First-principles data

optB86b-vdW gives Mn<sub>6</sub>FeCoNi<sub>4</sub> (space group I4/mmm) a magnetic moment per atom of 2.04 μ_B/atom.
SCAN predicts that VCu3 (space group Pm-3m) has a magnetic moment per atom of 0.83 μ_B/atom.